In-Zn-O in the amorphous phase (In:Zn at. ratio 2:1), O atom (bonded to 3 In; 2.93 Å from the defect) at two interstitial H from a split H2 (charge 0; as one H on metal and a hydroxyl; the metals nearest to either H are Zn at 1.6 Å, Zn at 1.7 Å, In at 2.6 Å, Zn at 2.6 Å and In at 2.6 Å) | r2SCAN (remark: such values missed their lab check; a learned potential made the glass) | quadrupole coupling C_Q of ¹⁷O: -3.06 MHz | field-gradient asymmetry η: 0.65
3-atom In cluster on the bare InP(110) surface, lowest in energy among the flat-lying isomers | r2SCAN+rVV10 (remark: the flat form isn't level) | shortest In-In distance within the cluster: 3.10 Å | shortest distance to a surface P atom: 2.69 Å | net Bader charge on the cluster: 1.01 e | net Hirshfeld spin moment on the cluster: 0.4 μB | adhesion energy against the free cluster frozen in this shape (positive if bound): 4.34 eV
AlN, Si–Ga defect pair (Si_{Al}–Ga_{Al}), charge -1, Cs symmetry, local vibrational mode: the only one, mainly a stretch of N-Si | HSE06 at r2SCAN's lattice | harmonic wavenumber (72-site cell, one k-point): 970 cm-1
one Mn adatom on freestanding perfect 1H-WSe2 monolayer with the in-plane lattice expanded by 4% biaxially, adsorption site, 81-atom periodic sheet | HSE06+rVV10 on r2SCAN+rVV10 geometries (remark: the spin state depends on the k-mesh) | highest filled level relative to the vacuum (on the atom's side): -4.32 eV | lowest empty level relative to the vacuum (on the atom's side): -4.04 eV
Ga-Zn-O in the amorphous phase (Ga:Zn at. ratio 2:1), O atom (neighbours Ga at 1.83 Å (which has 3 O), Zn at 1.90 Å (4 O), Zn at 1.97 Å (4 O); 1.8 Å from the defect) at an O vacancy with one H 3.5 Å away (charge -1; as H on metal; the missing O was bonded to 2 Ga and 1 Zn; the metals nearest to the vacant site are Ga at 1.3 Å, Ga at 1.8 Å, Zn at 2.1 Å, Ga at 3.2 Å and Ga at 3.5 Å) | HSE06 ΔSCF on r2SCAN geometries (remark: not checked against measurements; a learned potential made the glass; metals trap two of the electrons; without the cell's charged background, about 0.2 eV higher per unit of positive charge) | core-level O 1s binding-energy shift (relative to its element's mean in the defect-free film): -1.31 eV
amorphous Al2O3 with 7.2 OH per nm², C atom (bonded to 2 H, O and C; one of 3 alike) of intact adsorbed (3-aminopropyl)triethoxysilane, coverage 0.45 per nm² | HSE06 ΔSCF on r2SCAN+rVV10 geometries (remark: not checked against measurements; one small patch, and a learned potential made the glass; the surface is metastable, as it has a lower form) | core-level C 1s binding-energy shift (relative to C bonded to 2 H, O and C in gaseous APTES): -0.07 eV
amorphous oxide with a metal composition of In:Ga:Zn = 4:1:1, O atom (bonded to 3 In and 1 Zn; 2.88 Å from the defect) at interstitial H (charge +1; as a hydroxyl; nearest metals Zn at 2.5 Å, In at 2.6 Å, In at 2.6 Å, In at 3.3 Å and Zn at 3.4 Å) | LAK on r2SCAN geometries (remark: such values missed their lab check; a learned potential made the glass) | quadrupole coupling C_Q of ¹⁷O: -1.46 MHz
bare β-Si3N4 (0001) surface, C atom (in C3H7O; bonded to 3 H and C; one of 2 alike) of reacted AlMe2(OiPr) (split into Al (on N), 2 × CH3 (on Si) and C3H7O (on Si)), at a coverage of 0.67/nm² | PBEsol ΔSCF on r2SCAN+rVV10 geometries (remark: not checked against measurements; the surface is metastable, as it has a lower form; other products may be lower) | core-level C 1s binding-energy shift (relative to C bonded to 3 H and C in gaseous AlMe2(OiPr)): -0.47 eV
Ga-Zn-O in the amorphous phase (Ga:Zn at. ratio 1:5), Zn atom (bonded to 4 O; 3.78 Å from the defect) (the higher in coupling of 2 such) at an O vacancy (charge +2; the missing O was bonded to 1 Ga and 2 Zn; nearest metals Zn at 2.0 Å, Zn at 2.7 Å, Ga at 2.7 Å, Zn at 2.8 Å and Zn at 3.0 Å) | HSE06 on r2SCAN geometries (remark: such values missed their lab check; a learned potential made the glass; includes a lasting rearrangement of the glass) | quadrupole coupling C_Q of ⁶⁷Zn: 16.5 MHz
P on Si's site with added H near the interface of HfO2/SiO2 on Si(001), 3.1 Å into the Si from interface 1, the upper (001) face of Si against SiO2 | HISS (remark: one site in one model; the passivant doesn't stay bonded at the defect; the same calculation in HSE06 missed its lab check) | transition level above valence band of Si (+2/0): 0.30 eV
gaseous TaCl3(NEtMe), name: trichloro(ethylmethylamido)tantalum | binary-encounter-Bethe (BEB) theory on G0W0 levels//ωB97X-D3(BJ) (remark: not checked against measurements) | peak total electron-impact ionization cross section: 26.5 Å² | electron energy at the peak of the ionization cross section: 70 eV
a-SiO2 surface at a coverage of 4.1 OH/nm², band of the wag of CH2 bonded to C and N (mixed with the umbrella of CH3 bonded to C; 2 modes per cell) at the reacting site before the step (O)2Hf(NEtMe)2* + H2O → (O)2Hf(NEtMe)(OH)* + HNEtMe (earlier: Hf(NEtMe)4 binds at O-H and loses NEtMe as HNEtMe, then the grafted group loses NEtMe as HNEtMe to another O-H), 1.5 nm² supercell | PBEsol (remark: not checked against measurements; one small patch, and a learned potential made the glass) | infrared intensity (per cell, field normal to the surface): 2.4 km/mol
InGaZnO4 (R3m) containing 1.4×10²¹ cm⁻³ of As_Zn defects (11.1% of Zn sites), crystal with Ga and Zn in separate layers, neutral periodic doping, lattice not relaxed after doping (undoped r2SCAN), site symmetry 1, without SOC | LAK on r2SCAN geometries (remark: the same calculation in HSE06 missed its lab check; another form is close in energy, and other methods may prefer it) | rise of the absorption edge (undoped host with as many electrons in rigid bands): 1.323 eV | optical effective mass (undoped host with as many electrons in rigid bands): 0.466 m_e | unscreened plasma energy (undoped host with as many electrons in rigid bands): 2.01 eV
SiH4 adsorbed on Co/Si-terminated CoSi(100) precovered with 1.3 iPr-amd per nm², 1.56 nm² cell, iPr-amd: N,N'-diisopropylacetamidinate | r2SCAN+rVV10//rev-vdW-DF2 (remark: the same calculation in rev-vdW-DF2 missed its lab check on clean surfaces; it may split as it lands; the slab's lower magnetic state isn't used) | adsorption energy (negative if bound): -1.34 eV
the reaction SiH2I2* → SiHI2* + H* on Si-terminated Mo5Si3(110) | rev-vdW-DF2 (remark: not checked against measurements) | reaction energy (each species adsorbed separately): -0.40 eV
hydroxylated m-HfO2(001) slab with 7.6 bridge-bonded OH per nm² of surface, C atom (in C8H25N4Sn; bonded to 3 H and N; one of 8 alike) of reacted Sn(NMe2)4 (turned into C8H25N4Sn (with H from the slab, on Hf and O)), at a coverage of 0.95/nm² | PBEsol ΔSCF on r2SCAN+rVV10 geometries (remark: not checked against measurements; other products may be lower) | core-level C 1s binding-energy shift (relative to C bonded to 3 H and N in gaseous Sn(NMe2)4): -0.09 eV